Calculated properties

[binary-encounter-Bethe (BEB) theory on G0W0 levels//ωB97X-D3(BJ)] gaseous SbCl3(NMe3), name: trichloro(trimethylamine)antimony (remark: not checked against measurements): total electron-impact ionization cross section at 10 eV = 0.108 Å², total electron-impact ionization cross section at 12 eV = 1.03 Å², total electron-impact ionization cross section at 15 eV = 4.25 Å², total electron-impact ionization cross section at 20 eV = 10.5 Å², total electron-impact ionization cross section at 30 eV = 19.0 Å², total electron-impact ionization cross section at 50 eV = 25.6 Å²
[binary-encounter-Bethe (BEB) theory on G0W0 levels//ωB97X-D3(BJ)] gaseous As(tBu)Cl2, name: (tert-butyl)dichloroarsine (remark: not checked against measurements): total electron-impact ionization cross section at 10 eV = 0.0816 Å², total electron-impact ionization cross section at 12 eV = 0.631 Å², total electron-impact ionization cross section at 15 eV = 3.20 Å², total electron-impact ionization cross section at 20 eV = 8.51 Å², total electron-impact ionization cross section at 30 eV = 15.9 Å², total electron-impact ionization cross section at 50 eV = 21.5 Å²
[binary-encounter-Bethe (BEB) theory on Hartree-Fock orbitals with an ωB97M-V threshold] gaseous WF2(OH), name: difluoro(hydroxo)tungsten (remark: not checked against measurements; a ground state's spin is unsure): total electron-impact ionization cross section at 10 eV = 0.0924 Å², total electron-impact ionization cross section at 12 eV = 0.342 Å², total electron-impact ionization cross section at 15 eV = 0.798 Å², total electron-impact ionization cross section at 20 eV = 2.00 Å²
[binary-encounter-Bethe (BEB) theory on G0W0 levels//ωB97X-D3(BJ)] gaseous SH(OMe), name: hydrido(methoxo)sulfur (remark: not checked against measurements): total electron-impact ionization cross section at 10 eV = 0.0568 Å², total electron-impact ionization cross section at 12 eV = 0.450 Å², total electron-impact ionization cross section at 15 eV = 1.31 Å², total electron-impact ionization cross section at 20 eV = 3.12 Å², total electron-impact ionization cross section at 30 eV = 5.89 Å², total electron-impact ionization cross section at 50 eV = 8.21 Å²
[binary-encounter-Bethe (BEB) theory on Hartree-Fock orbitals with an ωB97M-V threshold] gaseous SiCpCl2, name: dichloro(cyclopentadienyl)silicon (remark: not checked against measurements): total electron-impact ionization cross section at 10 eV = 0.366 Å²
[binary-encounter-Bethe (BEB) theory on Hartree-Fock orbitals with an ωB97M-V threshold] gaseous Y(OH)(OEt)2, name: diethoxo(hydroxo)yttrium (remark: not checked against measurements): total electron-impact ionization cross section at 10 eV = 0.136 Å², total electron-impact ionization cross section at 12 eV = 0.730 Å², total electron-impact ionization cross section at 15 eV = 2.41 Å², total electron-impact ionization cross section at 20 eV = 6.51 Å², total electron-impact ionization cross section at 30 eV = 12.7 Å², total electron-impact ionization cross section at 50 eV = 18.3 Å²
[binary-encounter-Bethe (BEB) theory on G0W0 levels//ωB97X-D3(BJ)] gaseous SiPhF2, name: difluoro(phenyl)silicon (remark: not checked against measurements): total electron-impact ionization cross section at 10 eV = 0.181 Å², total electron-impact ionization cross section at 12 eV = 0.954 Å², total electron-impact ionization cross section at 15 eV = 2.53 Å², total electron-impact ionization cross section at 20 eV = 6.07 Å², total electron-impact ionization cross section at 30 eV = 11.8 Å², total electron-impact ionization cross section at 50 eV = 16.8 Å²
[binary-encounter-Bethe (BEB) theory on G0W0 levels//ωB97X-D3(BJ)] gaseous MoOCl(NH2), name: amidochlorooxomolybdenum (remark: not checked against measurements; a ground state's spin is unsure): total electron-impact ionization cross section at 10 eV = 0.161 Å², total electron-impact ionization cross section at 12 eV = 0.597 Å², total electron-impact ionization cross section at 15 eV = 2.21 Å², total electron-impact ionization cross section at 20 eV = 5.12 Å², total electron-impact ionization cross section at 30 eV = 8.95 Å², total electron-impact ionization cross section at 50 eV = 12.1 Å²